DFT results

compound & space group & method & result & measured \\
\hline
Mn3Al & P21 & DFT-r2SCAN & maximum on-site magnetic moment 3.48 μB; spontaneous magnetization 0.00 T; unsigned degree of spin polarisation at E$_F$ 0.0 %; energy of the lowest non-ferromagnetic order relative to the ferromagnetic state -103 meV per magnetic atom & - \\
Sr2CoReO6 & P2_1/c & DFT-HSE06 & electronic band gap at the HSE06 level 1.33 eV & - \\
BaFe2O4 & Cmc21 & r2SCAN linear response, Monte Carlo & AFM transition temperature T_N from linear-response J$_{ij}$ 911 K & Néel temperature = 900 K \\
monoclinic SnAg$_2$Te$_2$Se & Cm & DFT-HSE06 & net spin moment 0.00 μ_B/atom & - \\
rhombohedral TlB$_2$F$_7$ & R$\bar{3}$m & r2SCAN0 & enthalpy of formation -2.96 eV atom⁻¹ & - \\
orthorhombic copper palladium oxide (CuPdO$_2$) & Pmmm & DFT-r2SCAN & mean atomic volume 11.7 Å3/atom & - \\
triclinic BiAgP$_2$S$_6$ & P$\bar{1}$ & r2SCAN+D4 & enthalpy of formation -0.36 eV atom⁻¹ & - \\
hexagonal bismuth oxyfluoride (BiOF) & P$\bar{6}$2m & DFT-HSE06 & theoretical bandgap energy 2.05 eV & BiOF (P4/nmm): band gap = 3.64 eV \\
α-NaOH & Cmcm & evGW0 & theoretical bandgap energy 7.27 eV & - \\
orthorhombic vanadium nickel germanide (VNiGe) & Pnma & DFT-PBE & net spin moment 0.00 μ_B/atom & - \\
orthorhombic barium manganese sulfide (BaMn$_2$S$_3$) & Cmcm & DFT-r2SCAN & theoretical bandgap energy 1.69 eV & - \\
tetragonal ordered Cs$_{0.5}$Li$_{0.5}$MnSb & I4mm & r2SCAN+rVV10 & enthalpy of formation -0.50 eV atom⁻¹ & - \\